Simulation summary

crystal & symmetry & theory & Voigt–Reuss–Hill shear modulus [GPa] & aggregate Young's modulus Y (VRH) [GPa] & maximum zone-centre vibrational frequency of the computational cell [cm^-1] & energy of mixing ΔE_mix (reference states: La₂Se₃ and Y₂Se₃, both in space group Fddd) [meV atom⁻¹] & Poisson's ratio (Voigt–Reuss–Hill average) & aggregate compressional wave velocity V_P [km s⁻¹] \\
\hline
La₇YSe₁₂ & C2, #5 & PET-OMAD-S (machine-learned potential) & 11.66 & 31.26 & 204.0 & -2.419 & 0.340 & 3.120 \\